Simulation summary

crystal & space group & system & functional & mean in-plane tensile surface stress [N/m] \\
\hline
lanthanum tin oxide La$_{5}$Sn$_{3}$O & I4/mcm & (101) face, top layer a half-occupied layer of La, then Sn & r2SCAN meta-GGA & 0.3 \\
alpha-stannous oxide(103) slab & - & top layer Sn, then O & r2SCAN+rVV10 & 0.2 \\
La2MoO5 & I4/m & (211) surface, ending in 4 O over MoO & r2SCAN+U & 1.1 \\
intermetallic YPdZn(001) slab & Pnma & top layer Zn, then Pd & r2SCAN meta-GGA & 0.5 \\